Simulation summary

r2SCAN+rVV10 predicts that RbBS2 [R-3c] has an in-plane (ab) electron effective mass of 2.8 m0 and an electron effective mass along the c axis of 3.8 m0.